Simulation summary

* solid Sr(C13H25N2)2 (C13H25N2 has SMILES CC(=CC(C)=NC(C)(C)C)[N-]C(C)(C)C), molecular crystal in the P21/c structure, primitive cell of 4 formula units: rev-vdW-DF2 d_avg(Sr–N) 2.497 angstrom, d_avg(Sr–C) 2.993 angstrom, intermolecular d_min(H···H) 2.01 angstrom, minimum intermolecular C–H distance 2.81 angstrom, intermolecular d_min(C···C) 3.74 angstrom